First-principles data

- dissociation of adsorbed CH3OH into adsorbed CH2OH and H on CO-precovered Rh(111) (6.0 CO per nm²), periodic surface cell of 1.01 square nanometres: rev-vdW-DF2 (remark: not checked against measurements) ΔrE for separately adsorbed species 0.04 eV
- amorphous SiO2 with 4.1×10¹⁴ OH/cm², reaction O-H* + HfCl4 → O-HfCl3* + HCl at a full inhibitor layer of (3-aminopropyl)triethoxysilane (bound by APTES + H* → SiC7H18NO2* + C2H6O; 1.4 per nm²), 1.45 nm² periodic slab model: r2SCAN+rVV10 (remark: not checked against measurements; one patch of a glass that a learned potential made; the slab has a lower form) E(separated products) − E(separated reactants) -0.54 eV
- amorphous HfO2 with 6.7 OH per nm², reaction O-H* + HfCp2Me2 → O-Hf(C5H5)2Me* + CH4 (HfCp2Me2 = bis(cyclopentadienyl)dimethylhafnium) at a full inhibitor layer of butanethiol (bound by BuSH + OH* → C4H9S* + H2O; 3.3 per nm²), 1.19 nm² cell: optB88-vdW//r2SCAN+rVV10 (remark: not checked against measurements; a surface atom is drawn up, over an unknown barrier; one patch of a glass that a learned potential made) ΔE, separated reactants → adsorbed products -0.74 eV
- amorphous Si3N4 film surface with NH2 and NH site densities of 4.3 and 4.3 nm⁻², respectively, reaction NH2* + HexSH → C6H13S* + NH3 (HexSH = hexanethiol), 1.16 nm² periodic slab model: HSE06-D3(BJ)//r2SCAN+rVV10 (remark: not checked against measurements; its edge-sharing tetrahedra may be unusually reactive; one patch of a glass that a learned potential made; the gaseous product is hardly bound there; the slab has a lower form) ΔE, separated reactants → adsorbed products -0.29 eV
- a-Si2N2O with mixed termination (1.7 NH2 + 3.4 OH + 3.4 NH per nm²), reaction O-H* + MoCl5 → O-MoCl4* + HCl at a full inhibitor layer of (dimethylamino)trimethylsilane (bound by SiMe3(NMe2) + H* → SiC3H9* + C2H7N; 2.5 per nm²), less one molecule per cell,, 1.18 nm² periodic slab model: rev-vdW-DF2//r2SCAN+rVV10 (remark: not checked against measurements; its edge-sharing tetrahedra may be unusually reactive; one patch of a glass that a learned potential made; the slab has a lower form) ΔE, separated reactants → adsorbed products -1.15 eV, E(separated products) − E(separated reactants) -0.77 eV
- HI* + O* → OH* + I* on an Al/Ni-terminated NiAl(110) slab: r2SCAN+rVV10//rev-vdW-DF2 (remark: not checked against measurements) ΔrE for separately adsorbed species -1.41 eV
- PH3(ads) → PH2(ads) + H(ads) on Si-terminated RhSi(011) (MnP type, axes b < a < c): optB88-vdW//rev-vdW-DF2 (remark: not checked against measurements) ΔrE for separately adsorbed species -0.30 eV
- the reaction SiH2Cl2* → SiH2Cl* + Cl* on Si-terminated CoSi2(111) precovered with 6.3 CH2CHCH2 per nm², 1.12 nm² cell: RPBE//rev-vdW-DF2 (remark: not checked against measurements; the surface itself rearranges; the layer rearranges into a higher form than its reference, and a lower one may exist; the search may have missed a lower arrangement of the layer) ΔrE for separately adsorbed species 1.24 eV
- Pt(111) with a terrace Br coverage of 3.7 nm⁻², etch step *PtBr + *Br → PtBr2(g) (the Pt is an adatom, and takes Br from the terrace), in-plane supercell area: 1.07 nm2: RPBE//r2SCAN+rVV10 (remark: not checked against measurements; its electronic state is in doubt; other bonds change too) ΔE to the adsorbed final state, prior to desorption -0.40 eV
- elementary step SiClCH3* + * → CH3* + SiCl* on Si-terminated TaSi2(10-12): rev-vdW-DF2 (remark: not checked against measurements) ΔrE for separately adsorbed species -0.35 eV
- formation of MoO2(HCl)(NH)Cl* from MoO2(NH2)Cl2* on the Mo/N-terminated (001) surface of β-Mo2N: RPBE//rev-vdW-DF2 (remark: this method puts whole depositions too far uphill) ΔrE for separately adsorbed species 1.37 eV
- Si27C18O45H54 supercell representing low-k OSG (SiCOH) with 2 terminal methyls per 3 Si, reaction Si-CH3 + H2S → Si-SH + CH4 of one molecule with one Si-CH3 bond, average of 3 typical bonds: r2SCAN on r2SCAN+rVV10 geometries (remark: the same calculation in r2SCAN+rVV10 missed its lab check on reaction energies; the glass is a bond-switching model) energy of reaction (referenced to the free gas and pristine glass, with the byproduct desorbed to the gas phase, negative when favorable) -0.63 eV
- the reaction N2H4* → 2 NH2* on Mo(110) precovered with 10.7 F per nm², 1.12 nm² cell: optB88-vdW//rev-vdW-DF2 (remark: not checked against measurements; the layer has a lower arrangement that the search missed) ΔrE for separately adsorbed species -2.09 eV
- reaction Ru(CF3C(O)CC(CF3)O)(hfac)(CO)2* → Ru(hfac)(CO)2* + CF3C(O)CC(CF3)O* on Ru(0001), hfac: hexafluoroacetylacetonate: RPBE//rev-vdW-DF2 (remark: this method puts whole depositions too far uphill) ΔrE for separately adsorbed species -0.90 eV
- the reaction Me-amd* + H2O2* → HMe-amd* + OOH* on Ir(111), HMe-amd: N,N'-dimethylacetamidine, Me-amd: N,N'-dimethylacetamidinate: RPBE//rev-vdW-DF2 (remark: not checked against measurements) ΔrE for separately adsorbed species 0.45 eV
- F-transfer step from adsorbed BF3 to the W(110) surface, BF3* → BF2* + F*: RPBE//rev-vdW-DF2 (remark: not checked against measurements) ΔrE for separately adsorbed species 0.09 eV
- silicon (100) surface in the 2×1 reconstruction with one chlorine atom at each end of every dimer, etch step (*Si)2(*SiCl)SiCl + HCl(g) → (*Si)2SiCl2 + *SiHCl (HCl breaking the Si-Si dimer bond; doped with P; P in place of a subsurface Si, two bonds from the site), lateral cell size: 1.18 nm²: r2SCAN+rVV10 (remark: not checked against measurements; a state is metallic, and so sensitive to the k-mesh; for very heavy doping, and the dopant's effect is uncertain by about 0.1 eV) ΔE (separated reactants → product) -0.02 eV
- surface decomposition of CH3CH2CH2CH3* to CH3CH2CH2CH2* + H* on the Al termination of θ-CuAl2(001): rev-vdW-DF2 (remark: not checked against measurements) ΔrE for separately adsorbed species 0.30 eV
- cyclo[CH(SiH)CHCHCHCH]* → cyclo[CH(Si)CHCHCHCH]* + H* on Ni-terminated δ-Ni2Si(100) (axes b < a < c): optB88-vdW//rev-vdW-DF2 (remark: not checked against measurements) ΔrE for separately adsorbed species -0.14 eV
- H-transfer step from adsorbed (CH3)3CNH2 to the Ni(111) surface, (CH3)3CNH2* → CH3C(CH2)(CH3)NH2* + H*: r2SCAN+rVV10//rev-vdW-DF2 (remark: not checked against measurements) ΔrE for separately adsorbed species 0.03 eV
- bond-breaking step that turns adsorbed Al(C2H5)Br into adsorbed Al(C2H5) plus bromine adatom on Al/Sc-terminated Al3Sc(111): rev-vdW-DF2 (remark: this method puts whole depositions too far uphill) ΔrE for separately adsorbed species -0.05 eV
- clean TiN(100), reaction Ru(EtCp)2 → C14H17Ru* + H* (by C-H scission, on the surface's metal atoms; Ru(EtCp)2 = bis(ethylcyclopentadienyl)ruthenium) at a full inhibitor layer of acetylacetone (enol) (bound by Hacac → C5H7O2* + ½ H2; 3.4 per nm²), less one molecule per cell,, 1.78 nm² periodic slab model: r2SCAN+rVV10 (remark: not checked against measurements; a product has no bond to the surface, and might desorb) ΔE, separated reactants → adsorbed products 0.90 eV
- 4H-SiC(000-1) that is otherwise covered with H, reaction BH2* → BH* + H* (decomposition of an adsorbed fragment; the group's H moves to a surface C atom that is two bonds from its site) at two neighbouring top atoms (C-BH2 and bare C), 0.98 nm² simulation cell: HSE06-D3(BJ)//r2SCAN+rVV10 (remark: not checked against measurements) reaction energy (ΔE_rxn) -0.07 eV
- reaction dmap* + N2H4* → Hdmap* + NH2NH* on Cu(111), Hdmap: 1-dimethylamino-2-propanol, dmap: 1-dimethylamino-2-propoxide: RPBE//rev-vdW-DF2 (remark: not checked against measurements) ΔrE for separately adsorbed species 0.30 eV